DFT results

LDA predicts that LaAlGe2 (P-3m1) has a mean atomic volume of 22 A^3/atom.